Simulation summary

At the r²SCAN level, Sr2SnRuO6 [Fm-3m, no. 225] shows a nearest-neighbour bond length d(Ru–O) of 1.98 Å, a nearest-neighbour bond length d(Sn–O) of 2.02 Å and a nearest-neighbour bond length d(Sr–O) of 2.83 Å.
At the r²SCAN+rVV10 level, orthorhombic Sr-Ir compound Sr<sub>3</sub>Ir [Cmcm] shows a spectral width of the indefinite-permittivity range of 0.00 eV and an average interband ε₂ between 800 and 2500 nm of 21.
At the r²SCAN level, tetragonal Ta-Fe-Pd compound TaFePd<sub>6</sub> [P4/mmm] shows a magnitude of m<sub>s</sub>(Fe) with SOC of 3.58 μ_B.
At the r²SCAN+rVV10 level, K3ScU2Se6 [C2/m] shows a nearest-neighbour bond length d(Sc–Se) of 2.78 Å, a nearest-neighbour bond length d(U–Se) of 2.94 Å and a nearest-neighbour bond length d(K–Se) of 3.23 Å.
At the r²SCAN level, rhombohedral CSZr<sub>2</sub> [R3m] shows a solar absorptivity of the opaque material of 51 %, a fraction of daylight transmitted by a 10-nm-thick film of 38 %, a spectral width of the indefinite-permittivity range of 0.00 eV and an average interband ε₂ between 800 and 2500 nm of 32.
According to r²SCAN, Cu2AlBS4 [I-4] has an energy separation ΔE to the next valence band of 0.13 eV.
At the r²SCAN level, CrAl7 [Fm-3m] shows a density of electronic states at ε<sub>F</sub> of 0.39 per eV per atom.
According to r²SCAN+U, monoclinic zirconium vanadium fluoride ZrV<sub>2</sub>F<sub>8</sub> [C2/m] has an avg. Bader vol. (Zr) of 9.9 Å^3, an avg. Bader vol. (V) of 10.6 Å^3 and an avg. Bader vol. (F) of 14.3 Å^3.
At the r²SCAN+rVV10 level, tetragonal strontium tin fluoride SrSnF<sub>4</sub> [P4/nmm] shows a mean Bader charge on strontium atoms of 1.74 e, a mean Bader charge on tin atoms of 1.55 e and a mean Bader charge on fluorine atoms of -0.82 e.
At the r²SCAN level, tetragonal Cr-Ni compound CrNi [P4/mmm] shows an average interband ε₂ between 800 and 2500 nm of 39.
At the r²SCAN level, orthorhombic Mg-Ag-Zn compound MgAg<sub>6</sub>Zn<sub>6</sub> [Immm] shows a density of electronic states at ε<sub>F</sub> of 0.27 per eV per atom.
At the r²SCAN+rVV10 level, PrHAt2 [R3m] shows an electron DOS effective mass of 3.1 m_e, a N<sub>c</sub> at room temperature of 1.4e+20 cm⁻³, an energy offset of the second conduction band from the first of 0.61 eV, a hole effective mass of 1.0 m_e, a density of states effective mass of holes of 1.3 m_e and a VB effective density of states at room temperature of 3.8e+19 cm⁻³.
At the r²SCAN level, Zr2Sb [Pnma] shows a Zr 4d PDOS at E<sub>F</sub> (states/eV/Zr atom) of 0.95, a Sb 5s PDOS at E<sub>F</sub> (states/eV/Sb atom) of 0.011 and a Sb 5p PDOS at E<sub>F</sub> (states/eV/Sb atom) of 0.092.
At the r²SCAN level, monoclinic lithium osmium oxide Li<sub>2</sub>OsO<sub>5</sub> [Cc] shows a cohesive energy per atom with spin-orbit coupling (SOC) of 4.61 eV/atom.
At the r²SCAN+rVV10 shifted to the HSE06 gap level, Li2PdI6 [P-31m, no. 162] shows an ordinary index n<sub>o</sub> at 589 nm (E ⊥ c) of 2.79 and a n<sub>c</sub>(589 nm) of 2.34.
According to r²SCAN, monoclinic La-Ag-Au compound La<sub>5</sub>Ag<sub>2</sub>Au<sub>5</sub> [C2/m] has a computed fundamental gap including spin–orbit effects of 0.00 eV.